Computed values

formula, case, method, carbon–carbon bond distance (shortest in the defect centre) [angstrom], total spin magnetic moment [μ_B]
4H-SiC, "complex formed by the C self-interstitial and a C-on-Si antisite, 4H, q = +1, Cs symmetry", r2SCAN meta-GGA, 1.401, 1